DFT results

Crystal  Symmetry  Case  experiment  Functional  Remark  Result
alpha-quartz O2Si  -  palladium on the silicon site, net spin 2 μB at charge 0 and 1 μB at charge -1, in a metastable form at charge 0  -  DD-r²SCAN  a lower state was found  trap level E_t − E_v (0/-) 4.00 eV; trap depth E_c − E_t (0/-) 6.58 eV
MgO  -  copper on the magnesium site  -  DD-RSH-CAM  not converged with the cell's size; less sure for a partly filled d or f shell; the carriers may be the host's own; a charge may not be stable; the host's gap may be too wide; this method missed its lab check  trap level E_t − E_v (2+/+) 0.32 eV; trap depth E_c − E_t (2+/+) 8.21 eV
B-Nb2O5  -  zinc interstitial  -  DD-RSH-CAM  a lower state may be missing; this method missed its lab check  trap level E_t − E_v (2+/+) 4.31 eV; trap depth E_c − E_t (2+/+) 0.66 eV
wurtzite GaN  P63mc  O on N's site next to a vacancy of N, in its lowest form at each charge  -  r2SCAN  the pair may not be bound; its two charges lie on unlike sites or axes; not checked against measurements  trap level E_t − E_v (2+/+) 1.83 eV; linear pressure coefficient of ε(+2/+1) − E_VBM -10 meV/GPa; pressure coefficient of E_C − ε(+2/+1) 46 meV/GPa
2H-WSe2  P63/mmc  Er on W's site  -  r²SCAN+rVV10 with HSE06 band edges  a charge may not be stable; this method missed its lab check; 4f levels left out  trap level E_t − E_v (2-/3-) 1.37 eV; trap depth E_c − E_t (2-/3-) 0.13 eV
substitutional Ag on the In site in freestanding InSe monolayer  -  -  -  rev-vdW-DF2  such values missed their lab check  trap level E_t − E_v (0/-) 1.22 eV; trap depth E_c − E_t (0/-) 0.24 eV; ε(0/-1) vs. vacuum -4.93 eV; trap level E_t − E_v (-/2-) 1.88 eV; trap depth E_c − E_t (-/2-) -0.42 eV; ε(-1/-2) vs. vacuum -4.28 eV
vanadium on W's site beside C on S's site in free-standing monolayer 2H-WS2  -  -  -  r²SCAN+rVV10 with spin–orbit coupling  such values missed their lab check  trap level E_t − E_v (+/0) -0.33 eV; trap depth E_c − E_t (+/0) 2.04 eV; ε(+1/0) vs. vacuum -6.05 eV; trap level E_t − E_v (0/-) 0.58 eV; trap depth E_c − E_t (0/-) 1.13 eV; ε(0/-1) vs. vacuum -5.14 eV
Bi_Te point defect in suspended monolayer 2H-MoTe2  -  -  -  rev-vdW-DF2  such values missed their lab check  trap level E_t − E_v (+/0) -0.18 eV; trap depth E_c − E_t (+/0) 1.29 eV; ε(+1/0) vs. vacuum -5.26 eV; trap level E_t − E_v (0/-) 0.42 eV; trap depth E_c − E_t (0/-) 0.69 eV; ε(0/-1) vs. vacuum -4.66 eV
AsIn  -  silicon on the indium site  -  r²SCAN+rVV10 with HSE06 band edges + a hydrogenic model with r²SCAN's band mass  spin-orbit coupling matters here, and is left out; this method missed its lab check  trap level E_t − E_v (+/0) 0.42 eV; trap depth E_c − E_t (+/0) 0.00 eV
W on an outer site of N in free-standing monolayer WSi2N4  -  -  -  r²SCAN+rVV10  such values missed their lab check  trap level E_t − E_v (0/-) 1.45 eV; trap depth E_c − E_t (0/-) 0.79 eV; ε(0/-1) vs. vacuum -3.77 eV
zircon-type HfO4Si  -  silicon-site vacancy, net spin 1 μB at charge -3 and 0 μB at charge -4, in a metastable form at charge -3  -  HSE06  one charge is never the lowest (negative U); an unsure charge correction  trap level E_t − E_v (3-/4-) 2.48 eV; trap depth E_c − E_t (3-/4-) 4.76 eV
baddeleyite (O2Zr)  -  manganese on the zirconium site  -  HSE06  less sure for a partly filled d or f shell; the host's gap may be too narrow; this method missed its lab check  trap level E_t − E_v (+/0) 0.69 eV; trap depth E_c − E_t (+/0) 4.57 eV; trap level E_t − E_v (0/-) 1.88 eV; trap depth E_c − E_t (0/-) 3.38 eV; trap level E_t − E_v (-/2-) 2.74 eV; trap depth E_c − E_t (-/2-) 2.53 eV
HfZrO4  Pc  N on O's site, an ordered alloy, in its lowest form at each charge  -  HSE06  its two charges lie on unlike sites or axes; not checked against measurements  trap level E_t − E_v (+/-) 1.88 eV; linear pressure coefficient of ε(+1/-1) − E_VBM -7 meV/GPa; pressure coefficient of E_C − ε(+1/-1) 18 meV/GPa
4H-CSi  P63mc  tin on the carbon site, on the 2b site with 4 Si neighbours at a mean 1.88 Å  -  HSE06  a charge may not be stable; the host's gap may be too narrow  trap level E_t − E_v (3+/2+) 0.07 eV; trap depth E_c − E_t (3+/2+) 3.07 eV
Mo at the S site of a free-standing 2H-phase Janus MoSSe monolayer  -  -  -  r²SCAN+rVV10  such values missed their lab check  trap level E_t − E_v (+/0) 0.41 eV; trap depth E_c − E_t (+/0) 1.26 eV; ε(+1/0) vs. vacuum -5.47 eV; trap level E_t − E_v (0/-) 1.32 eV; trap depth E_c − E_t (0/-) 0.35 eV; ε(0/-1) vs. vacuum -4.56 eV
alpha-BeO  -  carbon on the oxygen site  -  DD-RSH-CAM  the host's gap may be too wide  trap level E_t − E_v (4+/3+) 3.31 eV; trap depth E_c − E_t (4+/3+) 8.37 eV; trap level E_t − E_v (+/0) 4.46 eV; trap depth E_c − E_t (+/0) 7.21 eV; trap level E_t − E_v (0/-) 5.66 eV; trap depth E_c − E_t (0/-) 6.01 eV
AlAs  -  sodium on the aluminum site  -  r²SCAN with HSE06 band edges + a polaron self-interaction correction  -  trap level E_t − E_v (-/2-) 1.25 eV; trap depth E_c − E_t (-/2-) 0.84 eV
LiNbO3-type LiO3Ta  -  antimony on the tantalum site  -  G₀W₀@r²SCAN + r²SCAN relaxation energies  the host's gap is unsure; not converged with the cell's size; not checked against measurements  trap level E_t − E_v (0/2-) 4.70 eV
yttrium adatom on free-standing single-layer 1T-SnS2  -  -  -  HSE06  the defect holds the carrier little better than the perfect sheet does; a charge is only barely stable; such values missed their lab check  trap level E_t − E_v (2+/+) 0.22 eV; trap depth E_c − E_t (2+/+) 2.31 eV; ε(+2/+1) vs. vacuum -7.22 eV
2H-MoS2  P63/mmc  zirconium on the molybdenum site  -  DD-RSH-CAM  less sure for a partly filled d or f shell  trap level E_t − E_v (0/-) 0.25 eV; trap depth E_c − E_t (0/-) 1.22 eV; trap level E_t − E_v (-/2-) 0.74 eV; trap depth E_c − E_t (-/2-) 0.73 eV
GaAl7N8  Cm  Na on Al's site, an ordered alloy, on the 2a site with 4 N neighbours at a mean 1.90 Å  -  DD-RSH-CAM  a lower state may be missing  trap level E_t − E_v (-/2-) 2.50 eV; trap depth E_c − E_t (-/2-) 3.49 eV
Si  -  substitutional silver atom, in its lowest form at each charge  Si (Fd-3m): defect level above the valence band = 0.34 eV (for Ag, 300 K, acceptor)  DD-r²SCAN  the spin is unsure  trap level E_t − E_v (0/-) 0.68 eV; linear pressure coefficient of ε(0/-1) − E_VBM -11 meV/GPa; pressure coefficient of E_C − ε(0/-1) -6 meV/GPa
Ge  -  substitutional chromium atom, in its lowest form at each charge  Ge (Fd-3m): defect level above the valence band = 0.12 eV (for Cr, 300 K, acceptor)  r2SCAN  -  trap level E_t − E_v (0/-) 0.36 eV; linear pressure coefficient of ε(0/-1) − E_VBM 7 meV/GPa; pressure coefficient of E_C − ε(0/-1) 40 meV/GPa
ZnInGaO4  R3m  Nb on Ga's site  -  DD-RSH-CAM  less sure for a partly filled d or f shell; the host's gap may be too wide  trap level E_t − E_v (2+/+) 4.13 eV; trap depth E_c − E_t (2+/+) 0.33 eV